Calculated properties

When amorphous Si0.62Al0.38OxNy (N/(N+O) = 0.18) is calculated with hybrid DFT (HSE06) (remark: a learned potential made the glass), the calculated Eg including tail states is 4.794 eV.

When amorphous Hf0.92Sr0.08O1.92 is calculated with r²SCAN+rVV10 (remark: a learned potential made the glass), the gravimetric density is 8.962 g cm⁻³, the Young's modulus is 140.699 GPa, the average coordination number of the cations is 6.405, the average bond length d_avg is 2.150 Å and the energy of formation is -3.711 eV atom⁻¹.

When amorphous Al0.38Hf0.37Si0.25O1.81 is calculated with r²SCAN+rVV10 (remark: a learned potential made the glass), the gravimetric density is 5.370 g cm⁻³, the Young's modulus is 118.904 GPa, the average coordination number of the cations is 4.958, the average bond length d_avg is 1.906 Å and the energy of formation is -3.320 eV atom⁻¹.

When amorphous Sn0.45In0.32Ga0.23O1.725 is calculated with r²SCAN+rVV10 (remark: a learned potential made the glass; this method failed its lab check; its conductivities tend to be low), the AF thermal conductivity at 100 K is 0.440 W m⁻¹ K⁻¹, the AF thermal conductivity at 150 K is 0.584 W m⁻¹ K⁻¹, the AF thermal conductivity at 200 K is 0.685 W m⁻¹ K⁻¹, the AF thermal conductivity at 250 K is 0.756 W m⁻¹ K⁻¹, the AF thermal conductivity at 400 K is 0.868 W m⁻¹ K⁻¹ and the AF thermal conductivity at 500 K is 0.902 W m⁻¹ K⁻¹.

When amorphous Bi0.69Si0.16Nb0.15O1.73 is calculated with r²SCAN+rVV10 (remark: a learned potential made the glass; this method failed its lab check; its conductivities tend to be low), the Allen–Feldman thermal conductivity κAF at 300 K is 0.506 W m⁻¹ K⁻¹ and the thermal diffusivity coefficient at 300 K is 0.253 mm²/s.

When the Zn_Si defect in amorphous N-Si (42.9 at.% Si, balance N) (average over sites) is calculated with hybrid DFT (HSE06) (remark: this method failed its lab check in oxides; a learned potential made the glass), the (1-/2-) CTL above the VBM is 1.06 eV and the (1-/2-) CTL below the CBM is 3.15 eV.

When amorphous As14Ge12Si26Te48 is calculated with r²SCAN+rVV10 (remark: a learned potential made the glass), the harmonic vibrational heat capacity per unit mass at 500 K is 0.276 kJ/(kg K) and the harmonic vibrational heat capacity per unit mass at 600 K is 0.279 kJ/(kg K).

We ran r²SCAN+rVV10 on amorphous In0.78Zn0.22O1.39 (remark: a learned potential made the glass; this method failed its lab check; its conductivities tend to be low) and found that its AF thermal conductivity at 100 K is 0.463 W m⁻¹ K⁻¹, its AF thermal conductivity at 150 K is 0.601 W m⁻¹ K⁻¹, its AF thermal conductivity at 200 K is 0.695 W m⁻¹ K⁻¹, its AF thermal conductivity at 250 K is 0.759 W m⁻¹ K⁻¹, its AF thermal conductivity at 400 K is 0.853 W m⁻¹ K⁻¹ and its AF thermal conductivity at 500 K is 0.880 W m⁻¹ K⁻¹.

When amorphous Si0.94Zr0.06O2 is calculated with r²SCAN+rVV10 (remark: a learned potential made the glass), the harmonic vibrational heat capacity per unit mass at 100 K is 0.252 kJ/(kg K), the harmonic vibrational heat capacity per unit mass at 150 K is 0.394 kJ/(kg K), the harmonic vibrational heat capacity per unit mass at 200 K is 0.514 kJ/(kg K), the harmonic vibrational heat capacity per unit mass at 250 K is 0.614 kJ/(kg K), the harmonic vibrational heat capacity per unit mass at 300 K is 0.700 kJ/(kg K) and the harmonic vibrational heat capacity per unit mass at 400 K is 0.830 kJ/(kg K).

We ran r²SCAN+rVV10 on amorphous Ta57Nb43 oxide (remark: a learned potential made the glass) and found that its gravimetric density is 5.866 g cm⁻³, its Young's modulus is 79.328 GPa, its average coordination number of the cations is 5.506, its average bond length d_avg is 1.953 Å and its energy of formation is -2.941 eV atom⁻¹.

We ran r²SCAN with HSE06's shift on amorphous Ta44Ti30Si21La5 oxide (remark: a learned potential made the glass) and found that its calculated Tauc gap energy ET is 4.465 eV and its n at 633 nm is 2.052.

When amorphous Nb0.71La0.29O2.21 is calculated with r²SCAN+rVV10 (remark: a learned potential made the glass; this method failed its lab check; its conductivities tend to be low), the AF thermal conductivity at 100 K is 0.398 W m⁻¹ K⁻¹, the AF thermal conductivity at 150 K is 0.532 W m⁻¹ K⁻¹, the AF thermal conductivity at 200 K is 0.626 W m⁻¹ K⁻¹, the AF thermal conductivity at 250 K is 0.695 W m⁻¹ K⁻¹, the AF thermal conductivity at 400 K is 0.809 W m⁻¹ K⁻¹ and the AF thermal conductivity at 500 K is 0.845 W m⁻¹ K⁻¹.